Calculations on trigonal Ti5Mn7 (No. 164) with DFT-r2SCAN yield a calculated E_g of 0.00 eV.
Calculations on tetragonal Cs3Cd2Br5Cl2 (No. 139) with DFT-HSE06 yield a calculated E_g of 2.78 eV.